Computed values

When butanal adsorbed on pristine Pt(111) (supercell area of 1.07 nm²) is calculated with r2SCAN+rVV10 (remark: its electronic state is in doubt), the nearest-neighbour distance from the molecule's O to surface Pt is 2.03 Å, the nearest-neighbour distance from the molecule's C to surface Pt is 2.16 Å, the maximum C-O bond elongation upon adsorption is 11 % and the Bader net charge of the adsorbate is -0.20 e.